Simulation summary

Formula & Symmetry & System & Functional & Remark & Result \\
\hline
B2 AlRu & Pm-3m & (110) surface, 10.6 Å film & PBEsol & - & density of states within about 0.2 eV of the Fermi level 0.961 states/eV per atom \\
Rh & - & (110) surface plane, 5.3 Å slab & PBEsol & - & density of states within about 0.2 eV of the Fermi level 2.315 states/eV per atom \\
NiIn$_2$ & I4/mcm, tetragonal & (101) surface plane, 8.4 Å slab & r2SCAN & doubtful & density of states within about 0.2 eV of the Fermi level 0.530 states/eV per atom \\
trigonal GeSb$_2$Te$_4$ & - & - & PBE & doubtful & density of states within about 0.2 eV of the Fermi level 0.298 states/eV per atom \\
TiSnS$_2$Se$_2$ & P2/m, monoclinic & two-dimensional crystal, 1 monolayer & PBEsol & - & density of states within about 0.2 eV of the Fermi level 0.223 states/eV per atom \\
TiTaNb2C4 & P4mm & (110) surface, 6.6 Å film & PBEsol & - & density of states within about 0.2 eV of the Fermi level 0.285 states/eV per atom \\
costibite CoSbS & - & (100) surface plane, 8.9 Å slab & r2SCAN & - & density of states within about 0.2 eV of the Fermi level 0.545 states/eV per atom \\
CoNiCu & I4mm, tetragonal & (100) surface plane, 6.2 Å slab & r2SCAN & - & density of states within about 0.2 eV of the Fermi level 0.798 states/eV per atom; spin polarisation near the Fermi level -61.31 %; largest spin moment on one atom 2.085 μB \\
Ru$_2$FePb & Fm-3m, cubic & - & LDA & doubtful & density of states within about 0.2 eV of the Fermi level 0.891 states/eV per atom; spin polarisation near the Fermi level 22.92 % \\
Ni & - & (111) surface plane, 12.2 Å slab & LDA & - & density of states within about 0.2 eV of the Fermi level 1.880 states/eV per atom; spin polarisation near the Fermi level -80.73 %; largest spin moment on one atom 0.684 μB \\
β-AuSe & C2/m & (010) surface, 7.5 Å film & PBEsol & - & density of states within about 0.2 eV of the Fermi level 0.293 states/eV per atom \\
CuZnSe$_2$ & R3m, rhombohedral & - & LDA & - & density of states within about 0.2 eV of the Fermi level 0.476 states/eV per atom; mean Fermi velocity 4.606 10⁵ m/s \\